First-principles data

Compound; Space group; Method; Result
Li5CeTe4; Immm, no. 71; HSE06; calculated band gap E_g 2.23 eV
Ti3CrRh2; Cmmm, no. 65; r2SCAN; "CIE 1976 lightness 83; CIELAB a* -1; CIE 1976 b* coordinate 9; CIELAB chroma 9"
YRhPtSi2; P4/nmm, no. 129; r2SCAN; "reflectance at 450 nm 45 %; reflectance at 550 nm 46 %; reflectance at 633 nm 51 %; reflectance at 650 nm 51 %"
Pt3TeS8; R-3m, no. 166; r2SCAN+rVV10; E_form -0.26 eV/atom